Simulation summary

| crystal | symmetry | case | theory | remark | surface energy γ [J/m^2] |
|---|---|---|---|---|---|
| copper diselenide | #58 | (1 0 0) surface plane, 9.9 Å thin film | PBE+D3(BJ) | doubtful: it includes the strain energy of another functional's geometry | 0.7 |
| LiAg | P63/mmc | (10-10) surface, 5.1 Å film | DFT-PBE | - | 0.6 |
| iron monoboride | #62 | (0 0 1) surface plane, 9.9 Å thin film | MACE-MPA-0 (machine-learned potential) | - | 2.8 |
| Al3P2As | #44 | (0 1 0) surface plane, 5.9 Å thin film | PBE+D3 | doubtful: it includes the strain energy of another functional's geometry | 1.2 |
| W6C5 | C2/m | (110) surface, 8.7 Å film | PET-MAD-S 1.6 (machine-learned potential) | - | 2.4 |
| ordered Cd0.5Zn0.5S0.5Se0.5 | #156 | (11-20) surface plane, 6.1 Å thin film | DFT-PBE | - | 0.2 |
| ordered Sn0.2Ge0.8Se0.4Te0.6 | #8 | (0 1 0) surface plane, 6.2 Å thin film | DFT-PBE | doubtful: it includes the strain energy of another functional's geometry | 0.3 |
| ZnAl2 | #164 | (10-10) surface plane, 12.1 Å thin film | DFT-PBEsol | - | 1.0 |